First-principles data

crystal, case, theory, "d(C_ads–Ru_surf), shortest [Å]", longest C-C bond length in the adsorbate [Å], d(C–H) in the adsorbate [Å]
CCH2CHC(ads) on CN-precovered Ru(0001) with a CN areal density of 2.0 × 10^14 cm⁻², surface cell area 1.02 nm², rev-vdW-DF2, 1.98, 1.53, 1.10